r2SCAN gives FeRhAu [Cmcm] a magnetisation of 1.09 T and a spin polarisation at Fermi level of -37 %.
r2SCAN predicts that KEuSiS4 [P21] has a magnetisation of 0.39 T.